First-principles data

Si3N4 (silicon nitride), primary N recoil, β-Si3N4, PKA off the threefold axes and bonded to 3 Si, 182-atom supercell, 0 K, recoil direction [-0.5 1 -0.5 -0.02], 62° from the direction to a bonded neighbor, impact parameter 0.0 Å with the N atom 4.8 Å ahead, single trajectory, PKA energy 29.7 eV
functional: r2SCAN molecular dynamics
E_kin of the PKA at 25.64 fs: 1.46 eV
E_kin of the PKA at 39.35 fs: 0.44 eV
E_kin of the PKA at 60.17 fs: 1.03 eV
E_kin of the PKA at 86.56 fs: 0.56 eV
E_kin of the PKA at 131.6 fs: 0.32 eV
E_kin of the PKA at 196.33 fs: 0.03 eV

m-ZrO2 (space group P21/c) with substitutional Y at 12.5% of cation sites and F at 6.25% of anion sites, zero external stress, random alloy modelled by one Zr28Y4O60F4 SQS
functional: HSE06 on r2SCAN+rVV10 geometries
remark: not checked against measurements
calculated band gap (counting any defect levels): 5.37 eV

substitutional Cl on Si sites at the (112)[1-10] symmetric tilt grain boundary of C11b-WSi2, Γ = 1/0.82 atoms/nm²
functional: r²SCAN
remark: not checked against measurements
solute-induced change in the work of separation per solute atom in the Rice-Wang model, lowest-energy site on either fracture surface (negative = embrittling): -2.97 eV
Δ(2γ_int), solute at its most stable site on either fracture surface: -0.58 J m⁻²
E_seg^FS (substitutional in bulk WSi2 → lowest-energy site on either fracture surface, negative = bound): -5.45 eV

BN (boron nitride) (P6_3/mmc), layered hexagonal structure, in tension along [0001], other stresses relaxed
functional: rev-vdW-DF2
true stress in tension at 1% strain: 0.32 GPa
true stress in tension at 2.5% strain: 0.73 GPa
true stress in tension at 5% strain: 1.26 GPa
true stress in tension at 7.5% strain: 1.63 GPa
true stress in tension at 10% strain: 1.87 GPa
true stress in tension at 12.5% strain: 2.00 GPa

monoclinic (P21/c) ZrO2 with Al on 12.5% of the cation sites, Ge on 6.25% of the cation sites and compensating vacancies on 3.12% of the O sites, stress-free, one quasi-random Zr26Al4Ge2O62 cell
functional: r²SCAN
mean strain-clamped static permittivity, electronic plus ionic: 19.7
ε_min^S (static, smallest principal value): 17.2
middle principal static relative permittivity at fixed strain: 20.7
maximum principal static dielectric constant, strain-clamped: 21.1

gas-phase ion-pair formation e⁻ + Ti(NEtMe)2 → Ti(NEtMe)⁻ + NEtMe⁺ (rearranged) + e⁻
functional: B2GP-PLYP-D3(BJ)//ωB97X-D3(BJ)
remark: not checked against measurements
0 K thermochemical threshold energy: 8.15 eV

H2* + Cl* → HCl* + H* on the aluminum-terminated (100) surface of RuAl
functional: RPBE//rev-vdW-DF2
remark: not checked against measurements
ΔE_rxn (species adsorbed separately): 1.49 eV

ordered Sc0.125Al0.875N (Cm), point defect Na_{i}, alloy with an ordered atomic arrangement
functional: HSE06
remark: a lower state may be missing; the carriers may be the host's own; this method missed its lab check on levels
300 K emission peak width (FWHM) for capture of a VBM hole by the 0 charge state: 0.71 eV

amorphous phase of In-Ga-Zn-O with 2:1:1 cation stoichiometry, O atom (bonded to 2 In and 2 Zn; 2.57 Å from the defect) at an O vacancy holding one H (charge -1; as H on metal; the missing O was bonded to 1 In, 1 Ga and 2 Zn; nearest metals In at 1.8 Å, Zn at 2.0 Å, Zn at 2.3 Å, Ga at 2.7 Å and Ga at 3.5 Å)
functional: r²SCAN
remark: not checked against measurements; a learned potential made the glass; it may ionize in a larger cell; metals trap two of the electrons, and in HSE06 such forms are almost never as stable as charge +1; without the cell's charged background, about 0.2 eV higher per unit of positive charge; with the core hole its sign may differ
initial-state O 1s core-level binding energy shift relative to the O average in the defect-free film: 0.30 eV
initial-state oxygen 1s core-electron binding energy minus that of the same atom without the defect: 0.43 eV

conversion of adsorbed cyclic CCCHCHCH into adsorbed CHCHCHCC on NbSi2(10-12) with Si termination
functional: RPBE//rev-vdW-DF2
remark: not checked against measurements; the surface itself rearranges
ΔE_rxn (species adsorbed separately): 0.18 eV

gas-phase reaction SeHCl → SeCl + H
functional: a collision-limit estimate on CCSD(T)//PBE0-D3(BJ)
remark: not checked against measurements
log10 of the upper limit to the high-pressure-limit rate constant (s⁻¹) at 200 °C: -17.5
log10 of the upper limit to the high-pressure-limit rate constant (s⁻¹) at 300 °C: -11.7
log10 of the upper limit to the high-pressure-limit rate constant (s⁻¹) at 400 °C: -7.6

SiMe2(NMe2)2 adsorbed on Si0.5Ge0.5(100)-(2×1), with one H on each dimer atom, coverage 0.82 per nm², intact
functional: r2SCAN+rVV10
remark: one random arrangement of the alloy
shortest nonbonded N···H distance between adsorbate N and surface H: 2.49 Å
largest-magnitude change in C-H bond length on adsorption (signed): -0.012 Å

fluorinated m-HfO2(-111) with 18.3 F/nm², reaction Hf* + TMEDA(g) → Hf(TMEDA)* (TMEDA = tetramethylethylenediamine) at a top Hf atom (originally bonded to already come out onto the surface, 6.3 Å from its site, and has 6 F), reconstructed surface, 1.31 nm² cell
functional: HSE06-D3(BJ)//r2SCAN+rVV10
remark: not checked against measurements; the surface has many rebuilt forms, and lower ones may exist; the surface is metastable, as it has a lower form
reaction energy of the ligand uptake step: -2.73 eV

LaPtGa (Pnma), geometry optimized at the r²SCAN level, axis convention b < a < c
functional: r2SCAN with spin–orbit coupling
product of bulk resistivity and electron mean free path for current along a, with constant mean free path: 24.6 ×10⁻¹⁶ Ω m²
resistivity–mean free path product for transport along b, constant-λ approximation: 22.2 ×10⁻¹⁶ Ω m²
ρ₀λ product along c (constant mean free path approximation): 34.1 ×10⁻¹⁶ Ω m²
product of bulk resistivity and electron mean free path ρ0λ (constant λ, conductivity averaged over directions): 26.1 ×10⁻¹⁶ Ω m²

Y2ReC2 (Pnma), geometry optimized at the r²SCAN level, axis convention b < a < c
functional: r2SCAN with spin–orbit coupling
ballistic-limit conductance per cross-sectional area, current crossing the (111) plane: 0.271 ×10¹⁵ S/m²

Cu (copper) (Fm-3m), relaxed (111)[11-2] shear, constant hydrostatic P = 8 GPa, stress and strain measured from the pressurized state
functional: r²SCAN
ε⊥ (normal to the slip plane) at shear strain γ = 1.4%: 0.0 %
ε⊥ (normal to the slip plane) at shear strain γ = 3.5%: 0.0 %
ε⊥ (normal to the slip plane) at shear strain γ = 7%: 0.1 %
ε⊥ (normal to the slip plane) at shear strain γ = 10.5%: 0.2 %
ε⊥ (normal to the slip plane) at shear strain γ = 11.4%: 0.2 %
ε⊥ (normal to the slip plane) at shear strain γ = 12.2%: 0.2 %

low-density amorphous structure of InGaZnO4 at 5.53 grams per cubic centimetre, O atom (bonded to 1 In and 2 Ga; 3.44 Å from the defect) at an O vacancy (charge 0; the missing O was bonded to 2 In, 1 Ga and 1 Zn; nearest metals Zn at 1.5 Å, Ga at 1.6 Å, In at 2.3 Å, In at 2.6 Å and Zn at 3.8 Å)
functional: HSE06 on r2SCAN geometries
remark: such values missed their lab check; a learned potential made the glass
¹⁷O quadrupolar coupling constant C_Q: 4.50 MHz

an extra Ba atom in amorphous Si3N4, charge 0, mean over cells
functional: r²SCAN
remark: a learned potential made the glass; the guest binds to a flaw of the glass in some cells
Bader atomic charge of Ba at the migration starting point: 1.50 e
total magnetic moment in the initial state of migration: 0 μ_B
Ba nearest-neighbor distance before migration: 2.56 Å
initial-state strain energy of the glass matrix for migration: 4.98 eV

periclase (magnesium oxide), point defect Ag_{Mg}, charge state -1, free-carrier scattering neglected, defect concentration 1 × 10²⁰ cm⁻³
functional: r2SCAN + T-matrix and Boltzmann transport
remark: this method missed its lab check on dopants that give free carriers; the defect's scattering is probably a little low
defect contribution to the mean phonon scattering rate at 2 THz: 3.1 ns⁻¹
defect contribution to the mean phonon scattering rate at 3 THz: 240 ns⁻¹
defect contribution to the mean phonon scattering rate at 4 THz: 95 ns⁻¹
defect contribution to the mean phonon scattering rate at 6 THz: 42 ns⁻¹
defect contribution to the mean phonon scattering rate at 8 THz: 90 ns⁻¹
defect contribution to the mean phonon scattering rate at 12 THz: 180 ns⁻¹

the Σ17 (410)[001] symmetric tilt grain boundary in bcc W
functional: PBEsol + Landauer transport
remark: the same calculation in r2SCAN missed its lab check
specific resistance (resistance × area): 1.03 fΩ m²
mean reflection coefficient for electrons: 49.8 %
ballistic Landauer conductance per unit area: 0.4811 ×10¹⁵ S/m²

NiSi (nickel monosilicide) (Pnma), point defect Al_{Si}
functional: r²SCAN
remark: not checked against measurements
E_f − E_f,min for Al sites, Ni-rich limit bounded by zero native defect formation energy: 0.00 eV
E_f − E_f,min for Al sites, Si-rich limit bounded by zero native defect formation energy: 0.49 eV
defect formation energy relative to the lowest-energy Al site, with chemical potentials halfway between their extremes: 0.00 eV

4H-silicon carbide (P6_3mc), point defect Cu_{Si}, 4H polytype, charge -1, spin 1, on the hexagonal site of Si, about C3v symmetry, nucleus: Si with 4 C at 1.85 to 1.90 Å, 3.06 Å from the atom with the most spin, mean of 6 alike
functional: HSE06
remark: not fully relaxed
spin density integrated over the atom's Voronoi cell: 0.013 electrons
Ns↑ − Ns↓ in the atom's PAW sphere: -0.001 electrons
net p-electron spin within the atom's projector augmented-wave sphere: -0.002 electrons
atomic d spin population ρd (PAW sphere): 0.008 electrons

pristine rutile TiO2(110) after adsorption of 5.2 HBr/nm², removal of one surface atom as TiBr4(g), 1.15 nm^2 surface supercell
functional: HSE06//r2SCAN+rVV10
remark: not checked against measurements; an upper bound; its electronic state is in doubt; sensitive to the slab's thickness
lowest-energy removal cost among the sites examined, any ligands taken off the surface: -0.08 eV

polar orthorhombic (Pca21) HfO2 with Mg on 3.12% of the cation sites and compensating vacancies on 1.56% of the O sites, (111) epitaxial film, +1% biaxial strain, alloy modeled by one Hf31MgO63 SQS
functional: r²SCAN
remark: not checked against measurements
a lattice parameter: 5.267 Å
lattice constant b: 5.052 Å
lattice constant c: 5.083 Å